| formula | space group | system | theory | remark | result |
|---|---|---|---|---|---|
| VP2O7 | P21 | at 300 K | r2SCAN+U | - | 50% thermal conductivity accumulation frequency at 100 nm grain size 93 cm⁻¹; 90% thermal conductivity accumulation frequency at 100 nm grain size 308 cm⁻¹ |
| defect chalcopyrite HgGa2S4 | - | - | r²SCAN | - | maximum TSM electromechanical coupling k² 3.8 %; maximum e31,f 0.38 C/m²; maximum harvesting FOM (e31,f)²/(ε_0ε_r) 1.4 GPa |
| B2AsP | I-42d | negative charge carriers (e⁻) | r2SCAN + SOC | - | thermopower at 900 K for a doping level of 1e+18 cm⁻³ -662 μV K⁻¹; thermopower at 900 K for a doping level of 1e+19 cm⁻³ -465 μV K⁻¹; thermopower at 900 K for a doping level of 1e+20 cm⁻³ -273 μV K⁻¹; thermopower at 900 K for a doping level of 1e+21 cm⁻³ -115 μV K⁻¹ |
| weberite-type Ag2Te2O7 | - | hole-type charge carriers | HSE06 + SOC | The holes are so heavy that they may hop rather than move in bands, which the calculation assumes | thermopower at 600 K for a doping level of 1e+18 cm⁻³ -192 μV K⁻¹; thermopower at 600 K for a doping level of 1e+19 cm⁻³ 565 μV K⁻¹; thermopower at 600 K for a doping level of 1e+20 cm⁻³ 406 μV K⁻¹; thermopower at 600 K for a doping level of 1e+21 cm⁻³ 209 μV K⁻¹ |